According to vdW-DF-cx, La substituting for Sr in SrPdSb in I41md (1 in 10) has a density of electronic states g(E) within roughly 0.4 eV on either side of the Fermi level of 0.442 states/eV per atom.
At the BEEF-vdW level, Pd3Ag2Sn in C2/m shows a density of electronic states g(E) within roughly 0.4 eV on either side of the Fermi level of 0.295 states/eV per atom.
According to r2SCAN meta-GGA, Sn2GeC in P-4m2 has a density of electronic states g(E) within roughly 0.4 eV on either side of the Fermi level of 0.137 states/eV per atom and an energy of mixing ΔE_mix (reference states: SnC and SnGe, both in space group F-43m) of 255.8 meV per atom.
According to HSE06 hybrid DFT, a neutral Sr interstitial in Sr4PtPd5P6 in Immm (32-atom cell) has a density of electronic states g(E) within roughly 0.4 eV on either side of the Fermi level of 0.238 states/eV per atom.
At the r²SCAN+rVV10 level, the Ga(Se) (q = 0) defect in Cr2GaSe4 in Fd-3m (periodic cell with 28 atoms) shows a density of electronic states g(E) within roughly 0.4 eV on either side of the Fermi level of 0.309 states/eV per atom, a spin polarization near EF of 53.13 %, a net spin magnetization integrated over the cell of 28.17 μB and a maximum site-projected spin moment of 3.435 μB.
At the HSE12s level, the P(Sb) defect in BaLaPd2Sb2 in P-3m1 (site fraction 1/8) (remark: doubtful) shows a density of electronic states g(E) within roughly 0.4 eV on either side of the Fermi level of 0.280 states/eV per atom.
According to BEEF-vdW, the La(Sr) defect in SrY3Zn4 in P4/mmm (site fraction 1/4) has a density of electronic states g(E) within roughly 0.4 eV on either side of the Fermi level of 0.864 states/eV per atom.
At the HSE06 hybrid DFT level, Hf5IrGa2 in Fmmm shows a density of electronic states g(E) within roughly 0.4 eV on either side of the Fermi level of 0.798 states/eV per atom.